Calculated properties

orthorhombic NbAsTe (Immm); r²SCAN; net moment 0.00 μB per atom
orthorhombic VZn2O4 (Imma); r2SCAN+U; energy of formation -2.02 eV per atom
KNa3WO5 (C2/m); r²SCAN; density 4.22 g/cm³; energy above competing phases -1 meV/atom; cohesive energy 4.79 eV/atom
monoclinic GaIn3Bi2S9 (P2_1/m), no spin; r2SCAN+rVV10; density 5.30 g/cm³; cohesive energy 3.59 eV/atom
monoclinic PbAg3P7 (P2_1/m); derived from a search for surface states (r2SCAN) (remark: may differ on a face or cut of like energy; a narrow gap among heavy atoms, without spin-orbit coupling); share of the crystal's semilocal gap that the face keeps 19 %
rhombohedral Bi2SeS2 (R3m); r2SCAN+D4; bulk modulus 32 GPa
tetragonal Ag2BaRbTe4 (116) surface (I4mm); r²SCAN; surface energy 0.34 J/m²
orthorhombic NiAg2F4 (111) surface (Pbam); r²SCAN; surface energy 0.55 J/m²
tetragonal CrLiGeO4 (110) surface (P4_322); HSE06, as a correction to r2SCAN+U+rVV10; ionisation energy by HSE06 6.96 eV; electron affinity by HSE06 at the most stable face 1.70 eV
cubic ordered In0.875Ga0.125P (F-43m), C_i; r2SCAN+rVV10, against HSE06's band edges; defect's donor level, below the conduction-band bottom 0.79 eV; defect's acceptor level, above the valence-band top 1.03 eV; defect's deepest level, from the nearer band edge 0.61 eV
2H-LaBr2; r2SCAN+rVV10; bulk modulus 21 GPa
HT-PtTiGe; r²SCAN; shear modulus 80 GPa; Young's modulus 211 GPa
hexagonal Zr3N (P6_3/mmc); r²SCAN; volume 18.2 Å³ per atom
monoclinic Sc8Sb4Te3 (001) surface (C2/m); r²SCAN; surface energy 0.48 J/m²
cubic double perovskite WMgBa2O6; DD-r2SCANH with spin-orbit coupling; excess of the least direct gap over the band gap by DD-r2SCANH 0.06 eV
rhombohedral VMg4O5 (R-3m); r2SCAN+rVV10; net moment 0.00 μB per atom